Calculated properties

According to DFT (PBEsol), a (100)-oriented orthorhombic PbGeSSe surface (#31) (4.1 Å film) has a surface energy of 0.25 J/m2.
At the DFT (PBEsol) level, neutral Ni on the Co site (Ni_{Co}) in cubic RuCoNiAl (#216) (32-atom cell) shows a mean outward shift of the defect site's first shell of neighbours of 0.001 Å and a largest shift of a host atom of 0.003 Å.
At the DFT (PBE) level, rhombohedral InAlBi₂ (#166) shows a density of states within about 0.2 eV of the Fermi level of 0.615 states/eV per atom.
According to DFT (PBE), a (100)-oriented monoclinic Pb₅Se₄Te surface (#12) (12.6 Å film) has an electron affinity of 3.83 eV.
According to PBEsol+D3(BJ), cubic Zn₄SeS₃ (#215) has a volume of 19.9 Å³/atom.
According to r2SCAN meta-GGA, a (010)-oriented orthorhombic Al₃P₂As surface (#44) (5.9 Å film) has an ionization energy of 5.53 eV.
At the SCAN level, a neutral O interstitial (Oᵢ) in trigonal WMo₃S₆Se₂ (#156) (36-atom cell, from the pure elements) (remark: doubtful: it includes the strain energy of another functional's geometry) shows a formation energy of -0.15 eV.
According to DFT (PBEsol), the (10-10) surface of wurtzite InSb (P63mc) (11.9 Å film) has a surface energy of 0.37 J/m2.
According to DFT (PBEsol), a neutral H interstitial (Hᵢ) in orthorhombic TiSi (#65) (32-atom cell, Si-rich) has a formation energy of 0.61 eV.
At the DFT (PBEsol) level, monoclinic K₄AgAuSb₂ (#12) (remark: doubtful: it includes the strain energy of another functional's geometry) shows a formation energy of -0.42 eV/atom.
At the r2SCAN meta-GGA level, a (112̄0)-oriented rhombohedral Si₂CGe surface (#160) (5.1 Å film) (remark: doubtful: it includes the strain energy of another functional's geometry) shows a surface energy of 0.87 J/m2.
At the DFT (PBEsol) level, the (110) surface of ZrCoBi (F-43m) (6.5 Å film) shows a surface energy of 1.69 J/m2.
According to r2SCAN meta-GGA, a neutral C interstitial in VTaNbC3 (P3m1) (24-atom cell) has a largest shift of a host atom of 0.471 Å.
According to r2SCAN meta-GGA, a (101)-oriented rutile TiO₂ surface (#136) (12.5 Å film) (remark: doubtful: it includes the strain energy of another functional's geometry) has a surface energy of 1.31 J/m2. In experiments on TiO2 (rutile, P42/mnm), the mean surface energy is 2.2 J/m² (surface enthalpy).
At the DFT (PBEsol) level, a (100)-oriented tetragonal HfO₂ surface (5.3 Å film) shows an ionization energy of 4.62 eV.
At the r2SCAN+SOC level, cubic TiGa₃ (#221) (remark: doubtful: it includes the strain energy of another functional's geometry) shows a formation energy of -0.33 eV/atom.
According to rSCAN, Mg substituting for Al (Mg_{Al}) (site 2 of 2) in monoclinic InGaAl₂N₄ (#6) (1 in 8) (remark: doubtful: it includes the strain energy of another functional's geometry) has a substitution energy of 2.78 eV.
At the PBEsol+D3(BJ) level, a (112̄0)-oriented trigonal Zn₂SSe surface (#156) (7.8 Å film) shows a calculated band gap of 2.42 eV.
According to DFT (PBEsol), monoclinic GaAl₃PSbAs₂ (#6) has a Vickers hardness (empirical estimate) of 5.538 GPa, a longitudinal speed of sound in a polycrystal of 5.432 km/s, a transverse speed of sound in a polycrystal of 3.037 km/s and an elastic Debye temperature of 350.6 K.
At the DFT (PBEsol) level, Sn substituting for Zn (Sn_{Zn}) in cubic Li₃Zn (#225) (1 in 8) shows a density of states within about 0.4 eV of the Fermi level of 0.406 states/eV per atom.
At the DFT-LDA level, F substituting for O (F_{O}) (site 3 of 3) in monoclinic TiSi₂O₆ (#5) (1 in 24) (remark: doubtful: it includes the strain energy of another functional's geometry) shows a substitution energy of 1.93 eV.
At the DFT (PBEsol) level, S substituting for P (S_{P}) in rhombohedral In₂PSb (#160) (25% S) shows a density of states within about 0.4 eV of the Fermi level of 0.158 states/eV per atom.
According to DFT (PBE), a (110)-oriented tetragonal CoRh surface (#123) (3.8 Å film) (remark: doubtful) has a work function of 4.86 eV.
According to DFT (PBE), the (11-20) surface of GaAl2AsSb2 (P3m1) (8.6 Å film) has an ionization energy of 4.87 eV.